First-principles data

β-USi2 (P6/mmm)
functional: GGA-PBEsol
modulus of rigidity (G): 73 GPa
Young's modulus: 186 GPa

Ir$_{2}$B$_{3}$ (P6$_{3}$/mmc, no. 194)
functional: r²SCAN
modulus of rigidity (G): 112 GPa
Young's modulus: 298 GPa

beta-Sr$_{2}$CrO$_{4}$
functional: r²SCAN+U
modulus of rigidity (G): 40 GPa
Young's modulus: 101 GPa

majindeite (Mg$_{2}$Mo$_{3}$O$_{8}$)
functional: r²SCAN
modulus of rigidity (G): 84 GPa
Young's modulus: 217 GPa

KAuCd$_{3}$ (I4mm, no. 107)
functional: r²SCAN
modulus of rigidity (G): 10 GPa
Young's modulus: 27 GPa

huntite-type yttrium gallium borate
functional: r²SCAN
modulus of rigidity (G): 70 GPa
Young's modulus: 188 GPa

Mg$_{5}$O$_{4}$(OH)$_{2}$ (P-3m1, no. 164)
functional: r²SCAN+rVV10
modulus of rigidity (G): 68 GPa
Young's modulus: 166 GPa

MgCo$_{6}$P$_{4}$ (P-6m2, no. 187)
functional: r²SCAN
modulus of rigidity (G): 101 GPa
Young's modulus: 262 GPa

Mg2IrGa (P63/mmc)
functional: r²SCAN
modulus of rigidity (G): 44 GPa
Young's modulus: 115 GPa

BaNi$_{4}$Sn$_{12}$ (Im-3, no. 204)
functional: r²SCAN
modulus of rigidity (G): 26 GPa
Young's modulus: 69 GPa

Y3Ge5 (Fdd2)
functional: r²SCAN
modulus of rigidity (G): 47 GPa
Young's modulus: 117 GPa

Ag$_{2}$BeGeS$_{4}$ (I-4, no. 82)
functional: r²SCAN
modulus of rigidity (G): 22 GPa
Young's modulus: 60 GPa

YRhSi$_{2}$ (Cmcm, no. 63)
functional: r²SCAN
modulus of rigidity (G): 42 GPa
Young's modulus: 114 GPa

TiTa$_{2}$C$_{2}$ (C2/c, no. 15)
functional: GGA-PBEsol
modulus of rigidity (G): 112 GPa
Young's modulus: 290 GPa

Sr$_{6}$ScGa(BO$_{3}$)$_{6}$ (R-3, no. 148)
functional: r²SCAN
modulus of rigidity (G): 53 GPa
Young's modulus: 134 GPa

NiSbO$_{4}$ (I4$_{1}$md, no. 109)
functional: r²SCAN
modulus of rigidity (G): 94 GPa
Young's modulus: 243 GPa

ordered Mg$_{0.5}$Zn$_{0.5}$Te$_{0.75}$Se$_{0.25}$ (C2, no. 5)
functional: r²SCAN+rVV10
modulus of rigidity (G): 19 GPa
Young's modulus: 50 GPa

LaRhAs (I4$_{1}$md, no. 109)
functional: r²SCAN
modulus of rigidity (G): 32 GPa
Young's modulus: 88 GPa

Zr$_{4}$BN$_{2}$ (C2/m, no. 12)
functional: r²SCAN+rVV10
modulus of rigidity (G): 115 GPa
Young's modulus: 283 GPa

Ti$_{3}$PN (Cmcm, no. 63)
functional: r²SCAN
modulus of rigidity (G): 123 GPa
Young's modulus: 307 GPa

Sr$_{2}$(CN$_{2}$)F$_{2}$ (Cmce, no. 64)
functional: r²SCAN+rVV10
modulus of rigidity (G): 34 GPa
Young's modulus: 90 GPa

Cu$_{8}$Mg$_{16}$PdIn$_{7}$Se$_{32}$ (P1, no. 1)
functional: r²SCAN+rVV10
modulus of rigidity (G): 17 GPa
Young's modulus: 45 GPa

Zr5Sn3B (P63/mcm)
functional: r²SCAN
modulus of rigidity (G): 82 GPa
Young's modulus: 199 GPa

Cu$_{2}$HgGeSe$_{2}$S$_{2}$ (C2, no. 5)
functional: r²SCAN
modulus of rigidity (G): 27 GPa
Young's modulus: 71 GPa